Simulation summary

* YDyN2 [P4/mmm]: HSE06 (remark: 4f levels left out) theoretical band gap 0.97 eV